DFT results

HSE predicts that W incorporated on the Si sublattice in 4H-carborundum (site 2a, first coordination shell 4 × C, average site–C distance 1.88 Å) has a distance from the W atom to its nearest neighbour, C (charge +2) of 1.94 Å, a displacement of the W atom from the lattice site (charge +2) of 0.05 Å, a distance from the W atom to its nearest neighbour, C (charge +1) of 1.98 Å, a displacement of the W atom from the lattice site (charge +1) of 0.07 Å, a distance from the W atom to its nearest neighbour, C (charge 0) of 2.01 Å and a displacement of the W atom from the lattice site (charge 0) of 0.13 Å.